Computed values

At the r²SCAN+rVV10 level, TlNdTe4 (P4/nbm, No. 125) shows a bulk modulus K of 35 GPa.

According to r²SCAN, MgGa2SnN4 (I-42m, No. 121) has a cell volume per atom of 13 Å3/atom.

According to r²SCAN, TaNb4C5 (R-3m) has a total magnetic moment per atom of 0.0 Bohr magnetons per atom.

At the the study of a defect (r²SCAN, against HSE06's band edges) level, interstitial Si in Cu3PSe4 (Pmn21) shows a ΔHf of the defect at EF = E_VBM + Eg/2 in its most favorable growth limit of 2.84 eV and an energy to form the interstitial from its elemental reservoir at a mid-gap Fermi level of 1.50 eV.

According to HSE, Ag2InBS4 (I-4, No. 82) has a calculated direct gap Eg^dir of 2.41 eV, a calculated Eg^SOC of 2.15 eV, a calculated density of 4.80 g/cm3 and an energy above the lowest-energy combination of other phases of 32 meV/atom.

At the r²SCAN level, ordered Mg0.25Zn0.75Se (P-43m, No. 215) (remark: no self-trapped carrier was found) shows an EST (hole) of 0.00 eV.

At the r²SCAN level, interstitial O in Bi2Mg4O9 (P-3c1, No. 165) shows an Eb of one added O atom of -1.89 eV, a relaxation volume of one O interstitial of 7.6 Å^3 and a change in total cell magnetisation on addition of one oxygen atom of 0.00 μB.

According to r²SCAN, monoclinic gadolinium molybdate has a modulus of rigidity of 29 GPa and an elastic modulus (E) of 78 GPa.